Calculated properties

According to r2SCAN + spin-orbit coupling, TaMoN (space group #129) (at the r2SCAN equilibrium geometry) (remark: the lattice has imaginary phonons at 295 K in one or more functionals) has a ballistic-limit conductance per cross-sectional area, current crossing the (001) plane of 0.186 ×10¹⁵ S/m², a ballistic-limit conductance per cross-sectional area, current crossing the (100) plane of 0.718 ×10¹⁵ S/m², a ballistic-limit conductance per cross-sectional area, current crossing the (110) plane of 0.617 ×10¹⁵ S/m², a ballistic-limit conductance per cross-sectional area, current crossing the (101) plane of 0.670 ×10¹⁵ S/m² and a ballistic-limit conductance per cross-sectional area, current crossing the (111) plane of 0.600 ×10¹⁵ S/m².
At the DFT-PBEsol level, LiRuGa2 (space group Fm-3m) (r2SCAN structure) shows a ballistic-limit conductance per cross-sectional area, current crossing the (001) plane of 0.871 ×10¹⁵ S/m², a ballistic-limit conductance per cross-sectional area, current crossing the (110) plane of 0.864 ×10¹⁵ S/m² and a ballistic-limit conductance per cross-sectional area, current crossing the (111) plane of 0.858 ×10¹⁵ S/m².
At the DFT-PBEsol level, Ca5Si3 (space group #140) (at the r2SCAN equilibrium geometry) (remark: the structure isn't fully relaxed) shows a ballistic-limit conductance per cross-sectional area, current crossing the (001) plane of 0.0740 ×10¹⁵ S/m², a ballistic-limit conductance per cross-sectional area, current crossing the (100) plane of 0.0780 ×10¹⁵ S/m², a ballistic-limit conductance per cross-sectional area, current crossing the (110) plane of 0.0812 ×10¹⁵ S/m², a ballistic-limit conductance per cross-sectional area, current crossing the (101) plane of 0.0793 ×10¹⁵ S/m² and a ballistic-limit conductance per cross-sectional area, current crossing the (111) plane of 0.0809 ×10¹⁵ S/m².
At the DFT-r2SCAN level, Sc3RhC4 (space group #71) (relaxed using the r2SCAN functional, a the shortest axis and c the longest) (remark: the lattice has imaginary phonons at 295 K in one or more functionals) shows a ballistic-limit conductance per cross-sectional area, current crossing the (111) plane of 0.488 ×10¹⁵ S/m².
At the r2SCAN + spin-orbit coupling level, scandium monogermanide (ScGe) (space group #63) (remark: not checked against measurements) shows a ballistic-limit conductance per cross-sectional area, current crossing the (111) plane of 0.562 ×10¹⁵ S/m² and an orientation-averaged ballistic conductance per unit area of 0.472 ×10¹⁵ S/m².
At the r2SCAN + spin-orbit coupling level, LaMg2Pd (space group #63) (at the r2SCAN equilibrium geometry, lattice constants ordered a < c < b) shows a ballistic-limit conductance per cross-sectional area, current crossing the (111) plane of 0.400 ×10¹⁵ S/m².
At the DFT-PBEsol level, Hf5NiSb3 (space group #193) (at the r2SCAN equilibrium geometry) shows a ballistic-limit conductance per cross-sectional area, current crossing the (0001) plane of 0.658 ×10¹⁵ S/m², a ballistic-limit conductance per cross-sectional area, current crossing the (10-10) plane of 0.267 ×10¹⁵ S/m², a ballistic-limit conductance per cross-sectional area, current crossing the (11-20) plane of 0.268 ×10¹⁵ S/m² and a ballistic-limit conductance per cross-sectional area, current crossing the (10-11) plane of 0.546 ×10¹⁵ S/m².
At the DFT-PBEsol level, La3AlC (space group #221) (at the r2SCAN equilibrium geometry) shows a ballistic-limit conductance per cross-sectional area, current crossing the (001) plane of 0.327 ×10¹⁵ S/m², a ballistic-limit conductance per cross-sectional area, current crossing the (110) plane of 0.328 ×10¹⁵ S/m² and a ballistic-limit conductance per cross-sectional area, current crossing the (111) plane of 0.336 ×10¹⁵ S/m².